DFT results

crystal & space group & system & method & remark & Ea of Ca net-transport diffusivity (not tracer) at 300 °C, ∥ c [eV] & log₁₀(Dc / cm² s⁻¹) for net Ca transport at 100 °C (non-tracer) & log₁₀(Dc / cm² s⁻¹) for net Ca transport at 300 °C (non-tracer) & log₁₀(Dc / cm² s⁻¹) for net Ca transport at 400 °C (non-tracer) \\
\hline
CaSi & Cmcm & off-stoichiometric, +0.2 at.% Ca & RPBE + transition-state theory with r²SCAN vibrations & the same calculation in r2SCAN missed its lab check on diffusion in compounds; a lower path may exist & 1.29 & -25.9 & -19.7 & -18.0 \\
Al₄Ca & I4/mmm & off-stoichiometric, +0.2 at.% Ca & PBEsol + transition-state theory with r²SCAN vibrations & the same calculation in r2SCAN missed its lab check on diffusion in compounds; a lower path may exist & 2.22 & -31.9 & -21.3 & -18.4 \\
CaSi₂ & R-3m & off-stoichiometric, +0.2 at.% Ca & RPBE + transition-state theory with r²SCAN vibrations & the same calculation in r2SCAN missed its lab check on diffusion in compounds; a lower path may exist; may not be converged with the cell's size & 3.32 & -54.6 & -37.0 & -32.7 \\